| crystal | space group | functional | result |
|---|---|---|---|
| orthorhombic B$_{3}$HfV | Cmcm, no. 63 | r²SCAN | average Bader charge of Hf 1.71 e; average Bader charge of V 1.10 e; average Bader charge of B -0.94 e |
| monoclinic NiSbZr$_{2}$ | P2$_{1}$/m, no. 11 | r²SCAN | average Bader charge of Zr 1.43 e; average Bader charge of Ni -1.48 e; average Bader charge of Sb -1.38 e |
| monoclinic As$_{2}$O$_{7}$RbSc | P2$_{1}$/c, no. 14 | r²SCAN | average Bader charge of Rb 0.90 e; average Bader charge of Sc 2.21 e; average Bader charge of As 2.85 e; average Bader charge of O -1.26 e |
| rhombohedral F$_{6}$RuSr | R-3m, no. 166 | r²SCAN | average Bader charge of Sr 1.79 e; average Bader charge of Ru 2.20 e; average Bader charge of F -0.67 e |
| tetragonal As$_{2}$KRhRu | I-4m2, no. 119 | r²SCAN | average Bader charge of K 0.80 e; average Bader charge of Ru -0.05 e; average Bader charge of Rh -0.27 e; average Bader charge of As -0.25 e |
| monoclinic MnO$_{7}$P$_{2}$ | P2$_{1}$/c, no. 14 | r2SCAN+U | average Bader charge of Mn 2.17 e; average Bader charge of P 3.90 e; average Bader charge of O -1.42 e |
| orthorhombic NiO$_{4}$PbPd | Imma, no. 74 | r2SCAN+U | average Bader charge of Pb 1.42 e; average Bader charge of Ni 1.31 e; average Bader charge of Pd 1.42 e; average Bader charge of O -1.04 e |
| cubic B$_{16}$Ir$_{19}$Mg$_{10}$ | I-43m, no. 217 | r²SCAN | average Bader charge of Mg 1.65 e; average Bader charge of Ir -0.94 e; average Bader charge of B 0.08 e |
| orthorhombic La$_{2}$PPt$_{6}$Zn | Pmmn, no. 59 | r²SCAN | average Bader charge of La 1.75 e; average Bader charge of Pt -0.67 e; average Bader charge of Zn 0.40 e; average Bader charge of P 0.13 e |
| orthorhombic AuCaNi | Imma, no. 74 | r²SCAN | average Bader charge of Ca 1.34 e; average Bader charge of Ni -0.32 e; average Bader charge of Au -1.02 e |
| orthorhombic IrNiRh | Imm2, no. 44 | r²SCAN | average Bader charge of Ni 0.23 e; average Bader charge of Rh 0.00 e; average Bader charge of Ir -0.23 e |
| YRh3H6 | R32 | r²SCAN | average Bader charge of Y 1.89 e; average Bader charge of Rh -0.12 e; average Bader charge of H -0.25 e |